Computed values

Calculations on an interstitial N2 molecule in amorphous In-Ga-Zn oxide (In:Ga:Zn = 5:1:6) (charge 0, as an N2 molecule, with N bonded to no metal, and N bonded to Zn at 2.44 Å) with r2SCAN (remark: a learned potential made the glass) yield a N-N bond length of 1.097 Å, a highest harmonic wavenumber of the defect's atoms, with the host held of 2347 cm-1 and a mean Bader charge of that N of -0.06 e.